Calculated properties

Q: What does DD-PBE0 on HSE06 geometries give for F on N's site next to Fe on Ga's site in wurtzite GaN (P63mc) (charge +1, spin 2, about Cs symmetry, nucleus: Ga with 4 N at 1.92 to 1.96 Å, 3.21 Å from the atom with the most spin, mean of 2 alike)?
A: The nuclear quadrupole coupling constant (NQCC) of gallium-69 is 6.06 MHz and the net unpaired spin inside the atomic Voronoi polyhedron is 0.009 electrons.